DFT results

Within rev-vdW-DF2, Te2BiAsCl2 (Cm) (remark: doubtful: it includes the strain energy of another functional's geometry) is found to have an energy of mixing from TeAsCl and TeBiCl in the P63mc structure of 12.19 meV/atom.